| Crystal | Space group | Case | Functional | Remark | O vacancy migration barrier for 3D diffusion (HSE06) [eV] |
|---|---|---|---|---|---|
| pyrochlore Y2Ti2O7 | Fd-3m | ion: O, by: vacancy, directions: 3 | a search for hops corrected in HSE06 (with a learned potential, which alone relaxed some or all structures) | - | 0.20 |
| dicalcium cuprate (Ca₂CuO₃) | Immm, no. 71 | - | HSE06 (on a learned potential's structures, which DFT didn't relax again where its forces were small, with any size correction from that potential's own relaxations, and in HSE06's lattice) | here with no correction for the supercell's size | 2.05 |
| hexagonal lanthanum sesquioxide | - | ion: O, by: vacancy, directions: 3 | a search for hops corrected in HSE06 (with a learned potential, which alone relaxed some or all structures) | here with no correction for the supercell's size | 0.83 |
| LaPaO4 | Fd-3m | ion: O, by: vacancy, directions: 3 | a search for hops corrected in HSE06 (with a learned potential, which alone relaxed some or all structures) | - | 2.44 |
| ordered Cd₀.₂₅Zn₀.₇₅O | P-43m, no. 215 | ion: O, by: vacancy, directions: 3 | HSE06 (on a learned potential's structures, which DFT didn't relax again where its forces were small, with any size correction from that potential's own relaxations, and in HSE06's lattice) | here with no correction for the supercell's size | 0.80 |
| tungstia (WO₃) | I23, no. 197 | ion: O, by: vacancy, directions: 3 | a search for hops corrected in HSE06 (with a learned potential, which alone relaxed some or all structures) | - | 0.51 |
| SrCu3Ti4O12 | Im-3 | ion: O, by: vacancy, directions: 3 | a search for hops corrected in HSE06 (with a learned potential, which alone relaxed some or all structures) | here with no correction for the supercell's size | 0.63 |
| kusachiite (bismuth cuprate) | - | ion: O, by: vacancy, directions: 3 | a search for hops corrected in HSE06 (with a learned potential, which alone relaxed some or all structures) | here with no correction for the supercell's size | 0.66 |
| KNiO2 | I-42d | ion: O, by: vacancy, directions: 3 | a search for hops corrected in HSE06 (with a learned potential, which alone relaxed some or all structures) | - | 0.80 |
| Lu2PaNbO8 | I-4 | ion: O, by: vacancy, directions: 3 | HSE06 (on a learned potential's structures, which DFT didn't relax again where its forces were small, with any size correction from that potential's own relaxations, and in HSE06's lattice) | - | 0.79 |
| nickel(II) niobate (NiNb₂O₆) | P4₂/mnm, no. 136 | - | a search for hops corrected in HSE06 (with a learned potential, which alone relaxed some or all structures) | here with no correction for the supercell's size | 1.33 |
| rhombohedral LaGaO3 | R-3c | ion: O, by: vacancy, directions: 3 | a search for hops corrected in HSE06 (with a learned potential, which alone relaxed some or all structures) | - | 0.27 |
| orthorhombic calcium titanium trioxide | Pnma, no. 62 | ion: O, by: vacancy, directions: 3 | HSE06 (on a learned potential's structures, which DFT didn't relax again where its forces were small, with any size correction from that potential's own relaxations, and in HSE06's lattice) | here with no correction for the supercell's size | 0.38 |
| Sr2AlVO6 | Fm-3m | ion: O, by: vacancy, directions: 3 | a search for hops corrected in HSE06 (with a learned potential, which alone relaxed some or all structures) | here with no correction for the supercell's size | 0.42 |